rev-vdW-DF2 run on CH₃C(N)NCH(CH₂)CH₂* dissociation to CH₃C(N)NCH(CH)CH₂* + H* on the CoAl(110) surface exposing both Al and Co finished: C-H bond length in the transition state (breaking bond) = 1.72 Å, imaginary frequency of the transition state (magnitude, rigid slab) = 707 1/cm, Bader charge on the adsorbate in the transition state (net) = -2.60 e, change in forward activation energy on including zero-point energy = -0.13 eV